crystal & case & theory & remark & transition-state energy relative to the adsorbed state [eV] \\
\hline
α-cristobalite SiO$_2$(101) with 4.9 single Si-OH groups per nm² & reaction O-Zr(C5H5)(NMe2)2* + O3 → O-Zr(C5H5)(NMe2)(NMeCH2-OOOH)* (oxidant's insertion; following O-H* + ZrCp(NMe2)3 → O-Zr(C5H5)(NMe2)2* + HNMe2; the grafted Zr is bonded to one O of the surface), lateral cell area of 1.63 nm² & rev-vdW-DF2//r²SCAN+rVV10 & not checked against measurements; a lower path may exist; an electron probably moves on adsorption; one determinant describes ozone poorly; the surface has already gained unpaired spins & 0.40 \\